{"compound": "CuC10N2H6I4Cl2", "space_group": "P-1", "method": "r2SCAN+rVV10", "quadrupole coupling size (N) [MHz]": 2.55, "highest NQR line (N) [MHz]": 2.04, "field gradient Vzz (Cl) [×10²¹ V/m²]": 12.8, "field gradient's asymmetry (Cl)": 0.52, "quadrupole coupling size (Cl) [MHz]": 25.2, "highest NQR line (Cl) [MHz]": 13.2}
{"compound": "ScAgBaSe₃", "space_group": "Pnma, no. 62", "method": "r2SCAN+rVV10", "field gradient Vzz (Sc) [×10²¹ V/m²]": -1.80, "field gradient's asymmetry (Sc)": 0.55, "quadrupole coupling size (Sc) [MHz]": 9.58, "highest NQR line (Sc) [MHz]": 1.99}